Task: estimate the r²SCAN result for a neutral tellurium monovacancy (V_Te) in PbCdSeTe [R3m] (supercell of 28 atoms).
Answer: average nearest-neighbor outward relaxation at the defect site -0.115 Å and maximum displacement of a host atom from its unrelaxed position 0.465 Å

Q: What does GGA-PBEsol give for orthorhombic KCNS?
A: The calculated widest band gap in the vicinity of the Fermi level is 3.917 eV and the calculated E_gap (HOMO-LUMO) is 3.917 eV.

Q: What does HSE06@PBE give for ordered MgTe₀.₂₅S₀.₇₅ [Pm3̄m]?
A: The calculated electronic band gap is 2.73 eV.

Task: estimate the GGA-PBE result for the (100) surface of Li2AgSb [Cmcm] (12.1 Å film).
Answer: conduction band minimum below the vacuum level 2.94 eV